Simulation summary

At the r²SCAN level, Fr₄Au₄Se₃S (Imm2) (at p = 1.5 GPa) shows an atomic volume of 34.9 A^3/atom.